| formula | case | theory | remark | log10 of the net rate per site in s⁻¹ at 150 °C, for this reaction in the absence of competing ones | log10 of the net rate per site in s⁻¹ at 250 °C, for this reaction in the absence of competing ones | log10 of the net rate per site in s⁻¹ at 350 °C, for this reaction in the absence of competing ones |
|---|---|---|---|---|---|---|
| clean (110) surface of tungsten | reaction HfCp(NMe2)3 → Hf(C5H5)(NMe2)2* + NMe2* (HfCp(NMe2)3 = (cyclopentadienyl)tris(dimethylamido)hafnium) at a full inhibitor layer of aniline (bound by aniline → C6H6N* + ½ H2; 2.7 per nm²), 1.48 nm² slab cell, gas phase at 10 Pa | transition-state theory on rev-vdW-DF2//r2SCAN+rVV10 | not checked against measurements; a structure isn't fully relaxed; from a constrained structure, not a true saddle; the final products' energy is unknown; with estimated vibrations | -43.2 | -36.3 | -31.6 |
| a-HfO₂ with a surface OH coverage of 6.7 per nm² | reaction Hf(NMe2)4 → HfC8H24N4(H)* (in which the surface's O-H bond parts, with what it took from the surface in brackets; Hf(NMe2)4 = tetrakis(dimethylamido)hafnium) at a full inhibitor layer of phenylphosphonic acid (bound by PhPO3H2 + OH* → PC6H5O3* + H* + H2O; 3.3 per nm²), 1.19 nm² slab cell, gas phase at 10 Pa | transition-state theory on HSE06-D3(BJ)//r2SCAN+rVV10 | not checked against measurements; one patch of a glass that a learned potential made; the product can fall back, so it assumes a further step that takes 1 s; with estimated vibrations | -17.8 | -18.4 | -18.8 |